Simulation summary

## MnNaAs (P4/nmm, No. 129), (110) plane strained biaxially by +2.4%, remaining dimensions unchanged
TASK results
remark: doubtful
orientationally averaged effective hole mass (harmonic average): 0.477 m₀

## AlGa5As6 (Cm, No. 8), -0.5% biaxial strain parallel to (001)
GGA-PBE results
orientationally averaged effective hole mass (harmonic average): 0.085 m₀
energy difference ΔE with respect to the unstrained lattice: 0.476 meV/atom
mean biaxial stress (tension positive): -0.626 GPa